An O interstitial in MgO (net spin 0 μB at charge 0 and 1 μB at charge -1) was studied in HSE06 (remark: one charge is never the lowest (negative U)), where its E(-/0) - E_VBM equals 5.20 eV and its E_CBM - E(-/0) equals 1.34 eV.
W on Al's site in α-Al2O3 (space group R-3c) (net spin 2 μB at charge +1 and 3 μB at charge 0) was studied in DD-r2SCAN (remark: a lower state was found), where its E(0/+) - E_VBM equals 5.18 eV and its E_CBM - E(0/+) equals 4.97 eV.
Within r2SCAN, a complex of a substitutional O atom and a substitutional Be atom in C (space group Fd-3m, #227) (net spin 0 μB at charge 0 and 1 μB at charge -1) (remark: this method missed its lab check) is found to have an E(-/0) - E_VBM of 1.71 eV and an E_CBM - E(-/0) of 2.65 eV.
A Ce substitutional on Ti in tetragonal PbTiO3 (space group P4mm, #99) was studied in r2SCAN with HSE06 band edges (remark: a charge may not be stable; less sure for a partly filled d or f shell; the host's gap is unsure; not checked against measurements), where its E(0/2+) - E_VBM equals 0.04 eV, its E_CBM - E(0/2+) equals 3.01 eV, its E(-/0) - E_VBM equals 2.22 eV and its E_CBM - E(-/0) equals 0.84 eV.
Within r2SCAN, a complex of a Si vacancy and an As substitutional on Si in α-quartz SiO2 (space group P3_221, #154) (in its lowest form at each charge) (remark: depends on the cell's size; not checked against measurements) is found to have an E(0/+) - E_VBM of 1.74 eV, a ∂(ε(+1/0) − E_VBM)/∂P of 18 meV/GPa and a d(E_C − E_T)/dp, +1/0 level of 75 meV/GPa.
Within DD-r2SCAN, a vacancy of Se in 2H-WSe2 (space group P63/mmc) (net spin 0 μB at charge 0 and 1 μB at charge -1) is found to have an E(-/0) - E_VBM of 1.13 eV and an E_CBM - E(-/0) of 0.32 eV.
Within HSE06, a Co substitutional on Al in rhombohedral LaAlO3 (space group R-3c, #167) (in its lowest form at each charge) (remark: not checked against measurements) is found to have an E(-/0) - E_VBM of 2.64 eV.
Within HISS, As on Si's site next to vanadium (V, which isn't a vacancy) on Si's site in 4H-SiC (space group P63mc) (on the hexagonal site of Si and the quasi-cubic site of Si, net spin 0 μB at charge +2 and 1 μB at charge +1) (remark: the pair isn't bound at some charges; this method missed its lab check) is found to have an E(+/2+) - E_VBM of 0.50 eV and an E_CBM - E(+/2+) of 3.18 eV.